First-principles data

formula; space group; system; theory; linear absorption coefficient at a wavelength of 589 nm from HSE06 hybrid-functional bands [per μm]; electronic contribution to the relative permittivity from HSE06 bands at the independent-particle level
CsCuTe₃; #15; wavelength: 589; HSE06 with independent particles; 18.88; 7.95